DFT results

Formula; Space group; System; Functional; Remark; Formation energy from the elements [eV atom⁻¹]
rhombohedral Ti5Al2C3; #166; -; MACE-MPA-0 (machine-learned potential); -; -0.8
tetragonal NiAg6Al; #123; -; MACE-MPA-0 (machine-learned potential); -; 0.1
rhombohedral Sc4CoPd2Zn; #166; -; DFT (r2SCAN); -; -0.6
monoclinic C14H20AuF12N2O2; #13; -; SevenNet-l3i5+D3(BJ) (machine-learned potential); -; -0.7
tetragonal BaMgBiF; #129; -; DFT (r2SCAN); -; -2.1
tetragonal NaLuRhSb; #111; -; PET-MAD-S 1.6 (machine-learned potential); -; -0.5
trigonal V3S2Te4; #156; FM spin arrangement; rev-vdW-DF2; -; -0.5
tetragonal K2TlNbO4; #121; -; MS-PBEl; -; -1.9
WMn4Al; F-43m; -; hybrid DFT (HSE06); doubtful; 0.4
tetragonal V5Cr4; #139; -; DFT-PBEsol; -; -0.1
NbTaW4CN5; Pm; -; DFT (r2SCAN); -; -0.6
tetragonal TiCu2Al5; #139; -; BEEF-vdW; -; -0.3